With r2SCAN, we obtain for a Mo dopant on a Zr site (MoZr) (site 1 of 3) in C5NbZr5 [C2/m] (1-in-15 replacement) a lattice constant a of 10.34 Å, a cell parameter along the b axis of 4.666 Å, a unit-cell edge length c of 6.547 Å, an avg. dopant–NN distance (4 neighbors) of 2.252 Å and a volumetric strain based on volume per atom of -1.591 %.

Calculations on MnMoNb5V [Amm2] with r2SCAN yield an electronic density of states near the Fermi level (within about 0.4 eV) of 0.945 states/eV per atom and an excess enthalpy over a mechanical mixture of Cmmm Nb6MoMn and Cmmm V6MoMn of 18.54 meV/atom.

With r2SCAN, we obtain for the (101) surface of Ga3Nb4V [I4/mcm] (slab thickness = 6.7 Å) a surface energy γ of 2.3 J m⁻².

Calculations on Cl7IRb4 [Amm2] with r2SCAN yield a formation energy from the elements of -1.5 eV per atom.